Within HSE, CaLaFeCrO₆ (Pc) is found to have a calculated band gap Eg of 2.2 eV.
Ca₃ZnMnO₆ (R3̄c) was studied in HSE, where its calculated band gap Eg equals 4.2 eV.